First-principles data

LDA run on Be-Si co-doped wurtzite AlN with 25% Be and 25% Si on the cation sites, stress-free, one quasi-random Al24Be12Si12N48 cell, single domain (remark: the same calculation in r2SCAN+rVV10 missed its lab check) finished: piezoelectric modulus d33 = 4.1 pm/V, piezoelectric modulus d31 = -1.7 pm/V, piezoelectric modulus d15 = -1.9 pm/V, d33,f (clamped film, along c) = 3.25 pm/V
GGA-PBEsol run on La–Si co-doped polar o-phase ZrO₂ (Pca2_1) with La on 6.25% and Si on 3.12% of cation sites, compensated by vacancies on 1.56% of O sites, stress-free, one quasi-random Zr29La2SiO63 cell, uniform polarization reversal with oxygen crossing the cation planes, through Pbcm (remark: not checked against measurements) finished: activation barrier for ferroelectric switching = 120.4 meV per formula unit, relative energy of the reversed state (initial state = 0, dopants not redistributed) = 23.4 meV per formula unit, ferroelectric polarization Ps along c, half of the total reversal 2P_s = 73.6 μC cm⁻²